[MACE-MPA-0 (machine-learned potential)] trigonal Rb2CuMnCl6 [#164]: E_form = -1.4 eV/atom
[PBEsol] tetragonal MgCoFe2B [#123]: E_form = 0.0 eV/atom
[RPA@r2SCAN] Co2PtAl4 [R-3m]: E_form = -0.6 eV/atom
[r2SCAN] rhombohedral MnRuRhGa [#160]: E_form = -0.5 eV/atom
[SevenNet-l3i5 (machine-learned potential)] tetragonal TiCo5Al4 [#123]: E_form = -0.6 eV/atom
[PBEsol] rhombohedral In4Ga3P5Bi2 [#160]: E_form = 0.0 eV/atom
[revTPSS] monoclinic Sr2PdAg [#11] (remark: doubtful: it includes the strain energy of another functional's geometry): E_form = -0.3 eV/atom
[PBEsol] monoclinic ZnHgSSe [#10]: E_form = -0.2 eV/atom
[r2SCAN] CuAu3Ag2In4Sn2 [Pmm2]: E_form = -0.1 eV/atom
[PET-MAD-S 1.6 (machine-learned potential)] In6P3AsSb2 [P3m1]: E_form = -0.3 eV/atom
[SevenNet-l3i5 (machine-learned potential)] monoclinic ZrNb2Si3Ge3 [#5]: E_form = -0.5 eV/atom
[r2SCAN] orthorhombic Mo2IrCu2Pt3 [#25]: E_form = -0.1 eV/atom
[PBEsol] tetragonal Sr2Ca2AsBiO [#107]: E_form = -1.7 eV/atom
[MACE-MPA-0 (machine-learned potential)] Ca3Nb2TiO9 [P-3m1]: E_form = -2.9 eV/atom
[SCAN] trigonal CsGaCdCl6 [#149] (remark: doubtful: it includes the strain energy of another functional's geometry): E_form = -1.6 eV/atom
[PBEsol] tetragonal Hf8Co [#139]: E_form = 0.1 eV/atom
[SevenNet-l3i5 (machine-learned potential)] Ag2Cu7 [P-31m]: E_form = 0.1 eV/atom
[PBEsol] tetragonal Ni6CuCo [#123]: E_form = 0.0 eV/atom
[PET-OMat-S (machine-learned potential)] TaCo3Si5 [I-4m2]: E_form = -0.4 eV/atom
[optB86b-vdW] tetragonal Mn5Rh [#123] (remark: doubtful: it includes the strain energy of another functional's geometry): E_form = 0.5 eV/atom
[rVV10] tetragonal Zr3HfCN3 [#123]: E_form = -1.6 eV/atom
[BEEF-vdW] rhombohedral NiCr2SnO6 [#146] (remark: doubtful: it includes the strain energy of another functional's geometry): E_form = -1.6 eV/atom
[PBEsol] tetragonal Fe3Co4Si [#123]: E_form = -0.2 eV/atom
[r2SCAN] Ca2CoAlO6 [C2/m]: E_form = -2.5 eV/atom
[BEEF-vdW] Y2ZnIn [Amm2]: E_form = -0.4 eV/atom
[SCAN+rVV10] tetragonal Ba2PtO2F2 [#139] (remark: doubtful: it includes the strain energy of another functional's geometry): E_form = -2.8 eV/atom
[r2SCAN] tetragonal V2CrRh9 [#123]: E_form = -0.3 eV/atom
[RPA@r2SCAN] Ti3SnC [Pm-3m]: E_form = -0.6 eV/atom
[r2SCAN] orthorhombic Zn6SSe2Te3 [#39]: E_form = -0.7 eV/atom
[PBEsol] hexagonal Sc3YN2 [#194]: E_form = -1.4 eV/atom
[r2SCAN] rhombohedral CuGeSe2 [#166]: E_form = -0.1 eV/atom [experiment: CuGeSe2 (phase not stated): formation enthalpy -129 kJ/mol (298 K, EMF)]
[PBEsol] tetragonal Ti5Mn3 [#123]: E_form = -0.2 eV/atom